crystal  symmetry  system  theory  remark  surface energy γ [J m-2]
(110) LaPtAuGa2 surface  P4/nmm  6.6 Å thick  WC  doubtful: it includes the strain energy of another functional's geometry  1.36